Simulation summary

Compound & Case & Theory & Remark & Harmonic wavenumber of the lowest mode in the band [1/cm] & Position of the band's highest-lying mode in the harmonic approximation [1/cm] & Harmonic wavenumber for polarization perpendicular to the surface [1/cm] & Band position (harmonic, electric vector parallel to the surface) [1/cm] \\
\hline
β-Si3N4(0001) with 6.0 NH2/nm² and 6.0 NH/nm² & band of the rock of CH3 bonded to Si (the 3rd highest in wavenumber of 3 such; 2 modes per cell) at the reacting site after the step N-H* + SiMe3Cl → N-SiMe2Cl* + CH4, 1.5 nm² cell & r2SCAN+rVV10 & such values missed their lab check in r2SCAN+rVV10; the product may have lower forms & 691 & 720 & 719 & 700 \\